Simulation summary

amorphous-phase In₂O₃, O atom (bonded to 4 In; 3.11 Å from the defect) at an O vacancy holding two H (charge 0; as two H on metals; the missing O was bonded to 3 In; nearest metals In at 2.2 Å, In at 2.3 Å, In at 2.4 Å, In at 3.2 Å and In at 3.2 Å)
functional: r2SCAN
remark: such values missed their lab check; a learned potential made the glass
¹⁷O quadrupole coupling constant (C_Q): 2.39 MHz
EFG asymmetry parameter η: 0.71